Calculated properties

| Compound | Symmetry | Method | Shear modulus [GPa] | Young's modulus [GPa] |
|---|---|---|---|---|
| AgFePt2O6 | C2/m | r2SCAN+U | 23 | 61 |
| Ge1 Li2 S4 Zn1 | #82 | r2SCAN | 22 | 58 |
| C4 O1 Ti5 | #87 | r2SCAN | 197 | 470 |
| Cd1 Mg1 P2 Zn1 | #156 | r2SCAN+rVV10 | 28 | 75 |
| O1 Si3 Y1 | #164 | r2SCAN+rVV10 | 69 | 170 |
| Al1 Ba2 Bi1 O6 | #225 | r2SCAN | 94 | 231 |
| As3 N1 | #166 | r2SCAN+rVV10 | 30 | 72 |
| Mn4 O15 Pb7 | #7 | r2SCAN+U | 28 | 73 |
| Al1 F6 La1 | #166 | r2SCAN | 46 | 124 |
| Fe1 Mn1 Si4 | #64 | r2SCAN | 134 | 320 |
| Cu9 Zn5 | #166 | r2SCAN | 45 | 121 |
| Ga1 Si2 | #166 | r2SCAN | 35 | 91 |
| thortveitite-type In2Si2O7 | - | r2SCAN | 69 | 182 |
| Ca2Pd6Be | Fm-3m | r2SCAN | 34 | 91 |
| MgWO4 | C2/m | r2SCAN+U | 49 | 129 |
| Ba2 O1 P2 Sr2 | #139 | r2SCAN+rVV10 | 32 | 80 |